Simulation summary

monoclinic Cu₂InScO₄ (P2/m, no. 10) was studied in PET-OMAD-S (machine-learned potential), where its K0 equals 138 GPa.